Calculated properties

Cs₂TlVF₆, (110)-cut slab, roughly 13 Å in thickness, outermost F sites occupied by Cl | HSE06 hybrid DFT | net moment: 0.20 μB per atom
CaAu2O4 in I41/a | HSE06 hybrid DFT | calculated widest gap near the Fermi level: 3.434 eV | calculated gap between filled and empty levels: 3.434 eV
K₂NaScF₆ in No. 87 | r2SCAN+D3(BJ) | calculated smallest direct gap: 7.954 eV
Ti₂CuAl₃ in No. 156, neutral antisite Al on the Ti sublattice (next to 3 Al, 3 Cu and 6 Ti), 24-atom supercell, elemental reference states | DFT-LDA (remark: doubtful: it includes the strain energy of another functional's geometry) | defect formation energy: -0.41 eV
SrRuGe₃ in No. 194, (10-10) face, 10.6 Å slab | r2SCAN meta-GGA | surface energy: 1.06 J/m²
Sr₂Au₃Ag in No. 8 | r2SCAN meta-GGA | lattice constant a: 11.15 Å | lattice constant b: 4.761 Å | lattice constant c: 7.592 Å
SnSi₂N₄ in No. 6 | GGA-PBEsol | calculated band gap: 2.13 eV
WSTe in R3m, sheet, 2 layers | MGGAC (remark: doubtful) | mean electron mass: 0.59 electron masses
Cs₂AuBr₇ in No. 139, neutral Br vacancy (next to 1 Br), cell size N_atoms = 30 | r2SCAN meta-GGA | net spin moment of the cell: 1 μB | largest spin moment on one atom: 0.330 μB
MnFe2Pt2Ni5 in C2/m | HSE06 hybrid DFT | density of states within about 0.4 eV of the Fermi level: 0.271 states/eV per atom | spin polarisation near the Fermi level: -30.50 % | largest spin moment on one atom: 3.871 μB
LaCu₆Si₂ in No. 123, Si-site Sb, x_Sb = 25% | r2SCAN meta-GGA | lattice constant a: 4.190 Å | lattice constant c: 7.834 Å | mean distance from the doped site to its 6 nearest neighbours: 2.624 Å | change in volume per atom: 4.613 %
ordered Cd₀.₂₅Hg₀.₂₅Zn₀.₅S in No. 6, neutral S vacancy (next to 1 Cd, 2 Hg and 1 Zn), cell size N_atoms = 32 | HSE06 hybrid DFT | mean outward shift of the defect site's first shell of neighbours: -0.302 Å | largest shift of a host atom: 0.695 Å